First-principles data

Formula; Symmetry; System; Theory; Remark; Result
Cu₄MnSe₄; I-42m, tetragonal; (001) surface, 16.7 Å film; HSE06; -; largest spin moment on one atom 4.143 μB
MgMnBi2S4Br2; C2/m; (100) surface, 12.5 Å film; r2SCAN+SOC; not the ground state; "largest spin moment on one atom 4.433 μB; largest orbital moment on one atom, in size 0.003 μB"
AuCuAgIn₄; P1, triclinic; -; r2SCAN; -; "density of states within about 0.4 eV of the Fermi level 0.360 states/eV per atom; energy of mixing from AuAg2In4 and AuCu2In4 in the C2/m structure 15.66 meV/atom"
Cu₂Sn; P4/nmm, tetragonal; Cd_Sn, 1 in 8; r2SCAN; doubtful; substitution energy 0.3 eV
Ba₃OsRu₂Rh₃P₆; F222, orthorhombic; -; r2SCAN; -; energy of formation -1.1 eV per atom
Y₃PdCu₂; P4/mmm, tetragonal; -; r2SCAN+SOC; -; density of states within about 0.2 eV of the Fermi level 0.691 states/eV per atom
Zr₃In₂Ga; P4/mmm, tetragonal; -; HISS; -; density of states within about 0.4 eV of the Fermi level 0.482 states/eV per atom
Hf2CrSi2; P4/mbm; W substituting for Cr, 1 in 6; PBEsol; -; density of states within about 0.4 eV of the Fermi level 0.511 states/eV per atom